First-principles data

At the LAK level, In2YAlN4 (indium yttrium aluminum nitride) (Cm) shows a conduction-band effective mass of 0.19 m₀.
At the HSE06@PBE level, SrCaSn2O6 (strontium calcium tin oxide) (Fm-3m) shows a computed energy band gap of 3.33 eV.